DFT results

* Fe2Cd3As3P7 (space group R3m, no. 160): DFT (PBE) largest spin moment on one atom 2.670 μB
* 10H-ZnS (space group P63mc, no. 186), ε_[11-20] = -1.5%, uniaxial: Stillinger-Weber (force field) energy relative to the unstrained cell 0.980 meV/atom, uniaxial stress, positive in tension -1.154 GPa